DFT results

We ran r²SCAN on Mn6Cu3Ga (P4mm) and found that its largest site-resolved magnetic moment is 3.74 Bohr magnetons, its volume magnetization μ$_{0M}$ is 0.01 T, its abs((N_↑ − N_↓)/(N_↑ + N_↓)) at E$_{F}$ is 8 % and its ferromagnetic stabilization energy relative to the lowest competing magnetic order is -250 meV per magnetic atom.
When La2VO5 (Pnma) is calculated with r2SCAN+U (remark: the magnetic order is undecided), the largest site-resolved magnetic moment is 0.74 Bohr magnetons, the volume magnetization μ$_{0M}$ is 0.00 T and the ferromagnetic stabilization energy relative to the lowest competing magnetic order is 0.0 meV per magnetic atom.
When Ni7Fe10O24 (P-1) is calculated with r²SCAN, the largest site-resolved magnetic moment is 3.75 Bohr magnetons, the volume magnetization μ$_{0M}$ is 0.00 T, the abs((N_↑ − N_↓)/(N_↑ + N_↓)) at E$_{F}$ is 98 % and the ferromagnetic stabilization energy relative to the lowest competing magnetic order is -256 meV per magnetic atom.
When Fe$_{3}$(OH)$_{9}$·H$_{2}$O (P2$_{1}$, no. 4) is calculated with r2SCAN+U+rVV10, the largest site-resolved magnetic moment is 4.03 Bohr magnetons, the volume magnetization μ$_{0M}$ is 0.00 T and the ferromagnetic stabilization energy relative to the lowest competing magnetic order is -126.1 meV per magnetic atom.
When Mg7VO8 (P4/mmm) is calculated with r2SCAN+U, the largest site-resolved magnetic moment is 2.16 Bohr magnetons, the volume magnetization μ$_{0M}$ is 0.00 T and the ferromagnetic stabilization energy relative to the lowest competing magnetic order is -214 meV per magnetic atom.
We ran r2SCAN+U on RhMnLaO$_{4}$ (P2$_{1}$, no. 4) and found that its largest site-resolved magnetic moment is 4.14 Bohr magnetons, its volume magnetization μ$_{0M}$ is 0.00 T and its ferromagnetic stabilization energy relative to the lowest competing magnetic order is -75 meV per magnetic atom.
We ran r²SCAN on AlMn$_{3}$As$_{3}$ (Cm, no. 8) (remark: the magnetic order is undecided) and found that its largest site-resolved magnetic moment is 4.17 Bohr magnetons, its volume magnetization μ$_{0M}$ is 0.39 T and its ferromagnetic stabilization energy relative to the lowest competing magnetic order is -305 meV per magnetic atom.
When CoMo4S8 (P3m1) is calculated with GGA-PBEsol (remark: the magnetic order is undecided), the largest site-resolved magnetic moment is 0.39 Bohr magnetons, the volume magnetization μ$_{0M}$ is 0.03 T, the abs((N_↑ − N_↓)/(N_↑ + N_↓)) at E$_{F}$ is 50 % and the ferromagnetic stabilization energy relative to the lowest competing magnetic order is 0.0 meV per magnetic atom.